Formula	Space group	Functional	B0 [GPa]
monoclinic ordered In0.5Ga2.5Te2	Cm	MACE-MPA-0 (machine-learned potential)	27
monoclinic Pd-Pt-Ag compound PdPt3Ag	C2/c	PET-OMat-S (machine-learned potential)	190
monoclinic potassium scandium bismuth telluride K2ScBiTe4	P2/m	PET-MAD-S 1.6 (machine-learned potential)	29
WAlB4	P6/mmm	GGA-PBEsol	243